MgAg3Au2 [R32] | DFT (r2SCAN) | CIELAB lightness 93 | CIE 1976 a* coordinate -1 | CIELAB b* 7 | CIELAB chroma 7
Eu2Co(SO4)2(TeO3)2 [P-1, No. 2] | hybrid DFT (HSE06) | magnitude of the largest Eu magnetic moment within atomic spheres 5.92 μB | magnitude of the largest Co magnetic moment within atomic spheres 2.59 μB